Compound	Symmetry	Functional	Work function [eV]
Mn4Pd2Cu2N(100)	#139	DFT-r2SCAN	4.19
Li2Cu5AsCl(001)	#129	DFT-r2SCAN	3.77
InGaSnGe2Te(116)	#51	r²SCAN+rVV10	4.57
orthorhombic CaNbO3(112)	-	DFT-r2SCAN	2.97
CoIr(101)	#141	DFT-r2SCAN	4.50
YMn2B2(105)	#139	DFT-r2SCAN	3.05
D019 Mn3Ge(10-10)	-	DFT-r2SCAN	4.21
PrNd3(100)	#139	DFT-r2SCAN	2.66